Calculated properties

1. MgHgSn₂P₄ [#82]: vdW-DF-cx (remark: without LO-TO splitting) highest optical phonon frequency at Γ 370 cm^-1
2. Pb4MgS5 [R-3m]: PBEsol (remark: without LO-TO splitting) highest optical phonon frequency at Γ 276 cm^-1
3. MgCd₂Hg₂Te₅ [#160], +2% biaxial strain in the (0001) plane: PET-OMat-S+D3(BJ) (machine-learned potential) (remark: without LO-TO splitting) highest optical phonon frequency at Γ 254 cm^-1
4. AuSn₂Sb [#166]: PET-OMat-S (machine-learned potential) (remark: without LO-TO splitting) highest optical phonon frequency at Γ 108 cm^-1
5. Na₃HgF₆ [#146], at 12 GPa: PET-MAD-S 1.6 (machine-learned potential) (remark: without LO-TO splitting) highest optical phonon frequency at Γ 493 cm^-1
6. BiSe₂ (bismuth diselenide) [#72]: HSE06 (remark: without LO-TO splitting) highest optical phonon frequency at Γ 162 cm^-1
7. Cd₂HgS₂Se [#1]: HSE06 (remark: without LO-TO splitting) highest optical phonon frequency at Γ 338 cm^-1
8. IrInS [#31]: PBEsol (remark: without LO-TO splitting) highest optical phonon frequency at Γ 414 cm^-1
9. LiVTe₂ [#194], on the lattice of LiNbTe2: PET-OMat-S (machine-learned potential) (remark: without LO-TO splitting) highest optical phonon frequency at Γ 252 cm^-1
10. Bi₂SnO₅ [#36]: PET-OMat-S (machine-learned potential) (remark: without LO-TO splitting) highest optical phonon frequency at Γ 685 cm^-1
11. Mg₂AuGaSe₄ [#121]: PET-OMat-S+D3(BJ) (machine-learned potential) (remark: without LO-TO splitting) highest optical phonon frequency at Γ 292 cm^-1
12. CrIr₃ [#221]: PBEsol (remark: without LO-TO splitting) highest optical phonon frequency at Γ 188 cm^-1